Simulation summary

compound & case & method & remark & result \\
\hline
amorphous Si$_{42.86}$N$_{57.14}$ & yttrium at the silicon position (YSi) & HSE06 & this method missed its lab check in oxides; a learned potential made the glass; only 3 of 6 sites gave a value & site-to-site standard deviation of the vertical transition level (0 → -1) relative to the valence band maximum 0.08 eV \\
amorphous Al$_{40}$O$_{60}$ & gold at the aluminum position (AuAl) & HSE06 & this method missed its lab check; a learned potential made the glass & site-to-site standard deviation of the vertical transition level (0 → -1) relative to the valence band maximum 0.46 eV; site-to-site standard deviation of the vertical transition level (-1 → 0) relative to the valence band maximum 0.67 eV; site-to-site standard deviation of the vertical transition level (-1 → -2) relative to the valence band maximum 0.78 eV; site-to-site standard deviation of the vertical transition level (-2 → -1) relative to the valence band maximum 0.25 eV \\
amorphous Si$_{33.33}$O$_{66.67}$ & interstitial sodium ($\mathrm{Na_{i}}$) & HSE06 & this method missed its lab check; a learned potential made the glass; HSE06 spreads holes too much in silica & site-to-site standard deviation of the vertical transition level (0 → +1) relative to the valence band maximum 0.27 eV \\